Computed values

| Formula | Symmetry | Theory | Remark | Result |
|---|---|---|---|---|
| IrRh$_2$Pt | I$\bar{4}$m2 | TM | - | density of states within about 0.2 eV of the Fermi level 1.302 states/eV per atom; mean Fermi velocity 4.169 10⁵ m/s |
| Zn$_2$Al$_2$O$_5$ | Ima2 | DFT-PBEsol | - | calculated smallest direct gap 2.256 eV |
| LaLu$_3$S$_8$ | P1 | DFT (r2SCAN) | - | electron effective mass 0.46 m_e |
| CsRb$_2$KF$_4$ | Imm2 | DFT (r2SCAN) | - | density 3.720 g/cm³; mean distance to the nearest neighbour 2.616 Å; lattice constant a 3.785 Å; lattice constant b 6.998 Å; lattice constant c 14.12 Å; mean distance from the K site to its 4 nearest neighbours 2.480 Å |
| AlGeP | P3m1 | DFT (r2SCAN) | - | volume 21 Å³/atom |
| Ga$_2$AlNP$_2$ | Imm2 | N12 | - | electron effective mass 0.15 m_e |
| ordered Sn$_{0.5}$Ge$_{0.5}$ | C2/m | DFT (LDA) | - | lowest optical phonon at the zone centre (negative if imaginary) 45.10 cm⁻¹ |
| ordered Cd$_{0.5}$Hg$_{0.5}$Te | R3m | DFT (r2SCAN) | doubtful | mean lattice thermal conductivity at 300 K 1.554 W/(m K); lattice thermal conductivity along the c axis at 300 K 1.530 W/(m K); mean lattice thermal conductivity at 300 K with a single isotope of each element 1.561 W/(m K) |